First-principles data

Task: estimate the DFT (LDA) result for a (100)-oriented surface of ZrCo<sub>2</sub>Ge<sub>2</sub> (I4/mmm) (t<sub>film</sub> = 7.5 Å).
Answer: work function φ 4.70 eV

Q: What does r²SCAN+D4 give for a (111)-oriented surface of In<sub>8</sub>ZnAg<sub>3</sub> (Pm-3m) (t<sub>film</sub> = 7.5 Å)?
A: The work function φ is 4.05 eV.

Q: What does r²SCAN+D3(BJ)-ATM give for a (101)-oriented surface of Pd<sub>2</sub>La<sub>2</sub>Ge (P4/mbm) (t<sub>film</sub> = 10.6 Å)?
A: The work function φ is 2.93 eV.

Q: What does DFT (r2SCAN) give for a (100) film of Al<sub>8</sub>Ru (thickness ≈ 13 Å, indexed as {110} in the underlying cubic cell, Co substituted for the outermost Al) (remark: doubtful)?
A: The work function φ is 4.38 eV.

Task: estimate the N12 result for a (110)-oriented surface of Nb<sub>5</sub>Ta<sub>2</sub> (I4/mmm) (t<sub>film</sub> = 11.6 Å).
Answer: work function φ 4.33 eV

Q: What does hybrid DFT (HSE06) give for the point defect P<sub>S</sub> (site 1 of 3) in a sheet of Zr<sub>2</sub>S<sub>3</sub>Se (substitution level 1/18)?
A: The work function φ is 6.49 eV.

Task: estimate the optB88-vdW result for the (110) surface of Ti3Fe2Ga (P4/mmm) (4.1 Å film).
Answer: work function φ 3.89 eV

Task: estimate the HISS result for a (100)-oriented surface of Ni<sub>8</sub>Mo (I4/mmm) (t<sub>film</sub> = 3.7 Å) (remark: doubtful).
Answer: work function φ 4.31 eV

Q: What does HISS give for a (11-20) film of TiV2C2 (about 7 Å thick (on the ordered crystal's own axes))?
A: The work function φ is 3.41 eV.

Q: What does r²SCAN+rVV10 give for a (001)-oriented surface of Ni<sub>2</sub>PdB (Cmcm) (t<sub>film</sub> = 13.3 Å)?
A: The work function φ is 4.24 eV.

Task: estimate the v2-sregTM result for a (010)-oriented surface of Au<sub>4</sub>PdSc (C2/m) (t<sub>film</sub> = 12.9 Å).
Answer: work function φ 4.82 eV

Q: What does HISS give for a (010)-oriented surface of Ni<sub>3</sub>Pt<sub>2</sub>Co (Cm) (t<sub>film</sub> = 5.3 Å) (remark: doubtful: the cells may differ in a second way, such as a distortion that only some of them made, so their differences needn't come from the stated change)?
A: The work function φ is 4.60 eV.

Task: estimate the MS1 result for the (11-20) surface of BaPdCuSi (R3m) (8.4 Å film).
Answer: work function φ 2.93 eV

Task: estimate the r²SCAN+rVV10 result for a (101)-oriented surface of Al<sub>5</sub>Ni<sub>4</sub>Ru (P4/mmm) (t<sub>film</sub> = 11.4 Å).
Answer: work function φ 4.46 eV

Task: estimate the DFT (PBEsol) result for a (100)-oriented surface of InTi<sub>5</sub> (Cmmm) (t<sub>film</sub> = 8.2 Å).
Answer: work function φ 4.13 eV

Task: estimate the hybrid DFT (HSE06) result for a (010) film of Ag<sub>3</sub>Pt (thickness ≈ 8 Å, indexed as {110} in the underlying cubic cell, Au substituted for the outermost Ag).
Answer: work function φ 5.02 eV

Q: What does vdW-DF give for a (001)-oriented surface of Ir<sub>2</sub>ZrSi (Cmcm) (t<sub>film</sub> = 3.4 Å)?
A: The work function φ is 3.53 eV.

Task: estimate the SOGGA result for a (10-10)-oriented surface of Au<sub>2</sub>YMg (P6<sub>3</sub>/mmc) (t<sub>film</sub> = 12.0 Å).
Answer: work function φ 3.65 eV

Task: estimate the DFT (PBEsol) result for a (101)-oriented surface of Al<sub>4</sub>AuPd (P4/mmm) (t<sub>film</sub> = 13.7 Å).
Answer: work function φ 4.37 eV

Task: estimate the DFT (r2SCAN) result for a (11-20)-oriented surface of Cu<sub>2</sub>Ni<sub>3</sub>Ru (P3m1) (t<sub>film</sub> = 6.3 Å) (remark: doubtful).
Answer: work function φ 4.40 eV

Task: estimate the DFT (PBEsol) result for a (001)-oriented surface of Mn (Cmcm) (t<sub>film</sub> = 13.1 Å) (remark: doubtful).
Answer: work function φ 4.94 eV
Experimentally, Mn (I-43m) has a work function of 4.1 eV (photoelectric).

Q: What does HISS give for a (11-20)-oriented surface of InCa<sub>3</sub>O (P6<sub>3</sub>/mmc) (t<sub>film</sub> = 10.2 Å)?
A: The work function φ is 3.43 eV.

Q: What does BEEF-vdW give for a (110)-oriented surface of Ga<sub>2</sub>BaSi<sub>2</sub> (Cmcm) (t<sub>film</sub> = 11.9 Å)?
A: The work function φ is 3.23 eV.

Task: estimate the DFT (r2SCAN) result for a (10-10)-oriented surface of La<sub>2</sub>GdO<sub>3</sub> (P-3m1) (t<sub>film</sub> = 6.1 Å).
Answer: work function φ 3.16 eV

Q: What does r²SCAN+rVV10 give for a (110)-oriented surface of Cr<sub>2</sub>CoSe<sub>4</sub> (C2/m) (t<sub>film</sub> = 3.4 Å)?
A: The work function φ is 5.02 eV.

Task: estimate the HISS result for a (100)-oriented surface of NiMoSrP<sub>2</sub> (I-4m2) (t<sub>film</sub> = 7.8 Å).
Answer: work function φ 3.93 eV

Q: What does r²SCAN+D3(BJ) give for a (100)-oriented surface of Al<sub>2</sub>Au<sub>2</sub>Y (I4/mmm) (t<sub>film</sub> = 10.2 Å)?
A: The work function φ is 4.38 eV.

Q: What does hybrid DFT (HSE06) give for a (110) film of Mg4ZnGa (about 12 Å thick, with Al for the outermost Ga)?
A: The work function φ is 3.87 eV.

Q: What does DFT (r2SCAN) give for a (100)-oriented surface of Cu<sub>2</sub>CeSi<sub>2</sub> (I4/mmm) (t<sub>film</sub> = 6.0 Å)?
A: The work function φ is 4.00 eV.

Q: What does MS-B86bl give for the (10-10) surface of Sc6PtSe2 (P-62m) (6.5 Å film)?
A: The work function φ is 3.01 eV.

Task: estimate the DFT (LDA) result for a (010) film of GaNi<sub>2</sub>P (thickness ≈ 8 Å, indices referred to the ordered cell, As substituted for the outermost P).
Answer: work function φ 4.81 eV

Task: estimate the AM05 result for the (10-10) surface of MgLaAu2Zn2 (P-3m1) (15.5 Å film).
Answer: work function φ 3.69 eV